Calculations on the CH3OH* + F* → CH3O* + HF* step on the (111) surface of Ir with rev-vdW-DF2 (remark: this method missed its lab check; a lower minimum lies just before the saddle; the top lies below the separated reactants or products) yield a reaction barrier referenced to the separately adsorbed reactants of 0.20 eV.

Calculations on a Cl interstitial (Cl_i) in ZnTe with r²SCAN+rVV10 with HSE06 band edges (remark: a lower state may be missing; spin-orbit coupling matters here, and is left out) yield a (1+/1-) level relative to the valence band maximum of 0.88 eV and a (1+/1-) level's depth below the conduction band minimum of 1.44 eV.

With PBE0-D3(BJ)//ωB97X-D3(BJ), we obtain for the gas-phase DEA reaction SiH(NH2)3 + e⁻ → Si(NH2)3⁻ + H (remark: not checked against measurements) a thermochemical onset at 0 K of 3.22 eV.

Calculations on the band of the antisymmetric C-H stretch of CH3 bonded to N (the higher in wavenumber of 2 such; 4 modes per cell) at the reacting site before the step O-H* + O-Hf(C5H5)(NMe2)2* → (O)2Hf(C5H5)(NMe2)* + HNMe2 (earlier: HfCp(NMe2)3 binds at O-H and loses NMe2 as HNMe2) on a-SiO2 surface at a coverage of 4.1 OH/nm² (1.5 nm² surface cell) with PBEsol (remark: not checked against measurements; one small patch, and a learned potential made the glass) yield an infrared intensity per cell for polarization perpendicular to the surface of 12 km/mol.

With r2SCAN, we obtain for wurtzite AlN with Yb on 16.7% of the cation sites (stress-free, one quasi-random Al40Yb8N48 cell, uniform polarization reversal through the layered hexagonal structure) (remark: not checked against measurements) an activation barrier for ferroelectric switching of 223.2 meV per formula unit, a total energy change on polarization reversal with the dopant configuration frozen of 3.4 meV per formula unit and a half of the polarisation reversal 2P_s along the c-axis of 121.0 μC cm⁻².

With r²SCAN+rVV10, we obtain for the reaction Hf(NMe2)4 → C8H23HfN4* + H* (by C-H scission; Hf(NMe2)4 = tetrakis(dimethylamido)hafnium) at a full inhibitor layer of butanoic acid (bound by nPrCOOH → C4H7O2* + ½ H2; 6.3 per nm²), less one molecule per cell, on pristine Ru(0001) (surface cell area 1.57 nm²) (remark: not checked against measurements; a product has no bond to the surface, and might desorb) an E(adsorbed products) − E(separated reactants) of 0.50 eV.

Calculations on aluminum impurity atoms dissolved in Nb2N (space group P-31m) (Δμ_i ≤ 0 and vacancy E_f ≥ 0 as the only bounds on the rich limits, no limits from other compounds) with PBEsol on r²SCAN geometries (remark: the same calculation in r2SCAN missed its lab check) yield an equilibrium activation energy for diffusion by the Nb vacancy mechanism, relative to its most stable site (Nb-rich limit) of 6.18 eV and an activation energy for Nb-vacancy-mediated diffusion at equilibrium under N-rich conditions, referenced to the most stable site of 4.57 eV.

Calculations on an In atom (bonded to 5 O; to 6 O without the defect; 2.98 Å from the defect) at interstitial H (charge -1; as a hydroxyl; nearest metals Zn at 2.3 Å, Zn at 2.5 Å, Zn at 2.7 Å, In at 2.7 Å and In at 2.8 Å) in In-Ga-Zn oxide (amorphous, 4:2:3 metal atomic ratio) with LAK on r²SCAN geometries (remark: such values missed their lab check, which had only other elements; a learned potential made the glass; it may ionize in a larger cell; metals trap two of the electrons, and in HSE06 such forms are almost never as stable as charge +1) yield a ¹¹⁵In quadrupolar coupling constant C_Q of 271 MHz.

With rev-vdW-DF2, we obtain for cyclo[CCCHCHCH] adsorbed on Al/Sc-terminated Al3Sc(111) (remark: this method missed its lab check) a formation energy referenced to gas-phase CH4 and H2 of 5.21 eV.

Calculations on an In atom (bonded to 6 O; 3.95 Å from the defect) at an O vacancy (charge 0; the missing O was bonded to 3 In and 1 Zn; nearest metals Zn at 1.6 Å, In at 2.0 Å, In at 2.2 Å, In at 2.4 Å and In at 3.6 Å) in In-Ga-Zn oxide (amorphous, 5:1:3 metal atomic ratio) with r2SCAN (remark: not checked against measurements; a learned potential made the glass; it may ionize in a larger cell; with the core hole its sign may differ) yield an initial-state ΔBE(In 1s) vs. the In mean in the defect-free film of 0.31 eV and an initial-state ΔBE(In 1s) vs. the same atom without the defect of 0.29 eV.

Calculations on the MoOF4* + Si* → MoOF3* + SiF* step on the (110) surface of Mo with RPBE//rev-vdW-DF2 (remark: this method puts whole depositions too far uphill) yield a reaction energy for separately adsorbed reactants and products of -1.24 eV.

Calculations on an In atom (neighbours O at 2.01, 2.04, 2.09 and 2.10 Å; nearest metal In at 3.16 Å; 2.5 Å from the defect) at interstitial H (charge +1; as a hydroxyl; nearest metals In at 2.5 Å, In at 2.7 Å, In at 2.8 Å, In at 2.8 Å and In at 2.9 Å) in amorphous indium zinc oxide with an atomic In:Zn ratio of 5:1 with r²SCAN ΔSCF (remark: not checked against measurements; a learned potential made the glass; without the cell's charged background, about 0.2 eV higher per unit of positive charge) yield a ΔE_B(In 3d) with respect to the pristine-film In average of 0.22 eV.

Calculations on V_O with added N near the a-Al2O3/a-InGaZn4O7 interface (within non-crystalline Al2O3, 1.9 Å from interface no. 1) with HISS (remark: one site in one model; the same calculation in HSE06 missed its lab check) yield a thermodynamic charge-state transition energy (0/-1) measured from the valence band top of amorphous InGaZn4O7 of 2.32 eV.

With HSE06, we obtain for near-interfacial V_O in an amorphous Al2O3/In3GaZn2O8 bilayer, both layers amorphous (0.4 Å deep in the a-Al2O3 layer measured from interface 2, bonded to 2 Al and 2 Zn) (remark: one site in one model) a total spin magnetic moment (q = +1) of 1 μ_B, a shortest interatomic distance across the vacant site, Al-Zn, for charge state q = +1 of 3.08 Å and a largest local magnetic moment by Hirshfeld analysis, on Al, charge state +1 of 0.34 μ_B.

Calculations on a shorted capacitor of polar (Pca21) Hf0.5Zr0.5O2 (001) between Mo(110) electrodes (10 cation planes thick, ordered alloy, bcc Mo strained to fit the film, abrupt single-domain model, polarization counted from cubic fluorite) with PBEsol with a finer k-mesh on r²SCAN+rVV10 geometries (remark: the same calculation in r2SCAN+rVV10 missed its lab check; includes any change in the interface's bonding) yield a ferroelectric modulation of the electron barrier height (polarisation away from minus towards the electrode) of 0.18 eV.

With ωB97X-D3(BJ), we obtain for gaseous InMe3(C2H4)⁺ (doublet, cation of: (ethylene)trimethylindium) a shortest center-to-ligand In-C distance of 2.099 Å, a longest In–C distance from the central atom to a ligand of 2.799 Å, a smallest C–In–C bond angle of 96 °, a maximum C-In-C angle of 161 °, a smallest C-In-C2H4 angle of 96 degrees and a largest C-In-C2H4 angle of 97 degrees.